Simulation summary

Q: What does PBEsol give for NaScBi2O6 [R3] (+1.5% (0001) biaxial strain) (remark: without LO-TO splitting)?
A: The ω_max(Γ) is 529 cm^-1.

Q: What does r2SCAN give for BaMgTl3 [I-4m2] (remark: without LO-TO splitting)?
A: The ω_max(Γ) is 164 cm^-1.

Task: estimate the r2SCAN result for ScGaAl2N4 [Cmmm] (at 16 GPa) (remark: without LO-TO splitting).
Answer: ω_max(Γ) 820 cm^-1

Q: What does HSE06 give for Cd2Zr3O8 [C2/m] (remark: without LO-TO splitting)?
A: The ω_max(Γ) is 665 cm^-1.

Q: What does PBEsol give for Sc3GaO [P63/mmc] (remark: without LO-TO splitting)?
A: The ω_max(Γ) is 609 cm^-1.

Q: What does LDA give for Cs3RbS2 [P-4m2] (remark: without LO-TO splitting)?
A: The ω_max(Γ) is 193 cm^-1.

Q: What does r2SCAN give for stannite Cu2HgSiTe4 [I-42m] (+3% biaxial strain in the (110) plane, other dimensions held) (remark: without LO-TO splitting)?
A: The ω_max(Γ) is 324 cm^-1.

Q: What does PBEsol give for NaBa2AgBr6 [R3] (remark: without LO-TO splitting)?
A: The ω_max(Γ) is 162 cm^-1.

Task: estimate the HSE06 result for Cs2Li4PSb [Pmm2] (remark: without LO-TO splitting).
Answer: ω_max(Γ) 456 cm^-1

Q: What does AM05 give for MgCu2Ga [P4/mmm] (shear strain of +3.6% between the [100] and [001] directions) (remark: without LO-TO splitting)?
A: The ω_max(Γ) is 316 cm^-1.

Task: estimate the PET-OMAD-S (machine-learned potential) result for MgHgO2 [R-3m] (remark: without LO-TO splitting).
Answer: ω_max(Γ) 655 cm^-1

Q: What does HSE06 give for TaCo2Sb2 [P-3m1] (remark: without LO-TO splitting)?
A: The ω_max(Γ) is 263 cm^-1.

Task: estimate the r²SCAN+D3(BJ) result for Hf2PtS5Se [P3m1] (+2% uniaxial strain along [1-100], other dimensions held) (remark: without LO-TO splitting).
Answer: ω_max(Γ) 331 cm^-1

Q: What does SevenNet-l3i5 (machine-learned potential) give for Sc2FeCuCo4C2 [I4/mmm] (pressure: 8 GPa) (remark: without LO-TO splitting)?
A: The ω_max(Γ) is 628 cm^-1.

Task: estimate the PBEsol result for Pb2ZnSSe2 [P3m1] (remark: without LO-TO splitting).
Answer: ω_max(Γ) 290 cm^-1

Task: estimate the PET-OMAD-S (machine-learned potential) result for Ag2HgGeS2Te2 [Fmm2] (at the lattice parameters of Ag2HgSnS2Te2) (remark: without LO-TO splitting).
Answer: ω_max(Γ) 306 cm^-1

Task: estimate the r2SCAN result for Au3Ni2In [P-6m2] (remark: without LO-TO splitting).
Answer: ω_max(Γ) 246 cm^-1

Q: What does r²SCAN+rVV10 give for PbBrI [P21/m] (-2% biaxial strain in the (100) plane) (remark: without LO-TO splitting)?
A: The ω_max(Γ) is 129 cm^-1.

Task: estimate the PET-OMat-S (machine-learned potential) result for Co2PtNi [I4/mmm] (-3% biaxial strain in (100), no Poisson relaxation) (remark: without LO-TO splitting).
Answer: ω_max(Γ) 280 cm^-1

Q: What does PET-OMat-S (machine-learned potential) give for ilmenite-type MnNiO3 (-3% biaxial strain in (0001), no Poisson relaxation) (remark: without LO-TO splitting)?
A: The ω_max(Γ) is 686 cm^-1.

Task: estimate the rVV10 result for PtSSe [P3m1] (remark: without LO-TO splitting).
Answer: ω_max(Γ) 302 cm^-1

Task: estimate the r2SCAN result for InGa2AlAs4 [Amm2] (remark: without LO-TO splitting).
Answer: ω_max(Γ) 353 cm^-1

Q: What does r²SCAN+D3(BJ) give for InGa3N4 [I-42m] (remark: without LO-TO splitting)?
A: The ω_max(Γ) is 671 cm^-1.

Task: estimate the r2SCAN result for KAgZrF6 [P312] (at 5 GPa) (remark: without LO-TO splitting).
Answer: ω_max(Γ) 591 cm^-1